First-principles data

Task: estimate the HSE06 hybrid DFT result for a vacancy of Si next to interstitial F in diamond cubic Si [Fd-3m] (charge 0, spin 1/2, about Cs symmetry, nucleus: Si with 4 Si at 2.36 Å, 5.85 Å from the atom with the most spin, mean of 2 alike).
Answer: N↑ − N↓ in the atom's Voronoi cell 0.017 electrons, s-orbital spin population in the atom's PAW sphere 0.002 electrons and integrated p spin density inside the atomic PAW sphere 0.006 electrons

Q: What does DD-PBE0 on HSE06 geometries give for a nickel interstitial in 4H-SiC (4H polytype, charge +2, spin 1, about C3v symmetry, nucleus: Si with 4 C at 1.87 to 1.93 Å, 3.78 Å from the atom with the most spin, mean of 3 alike)?
A: The N↑ − N↓ in the atom's Voronoi cell is 0.012 electrons.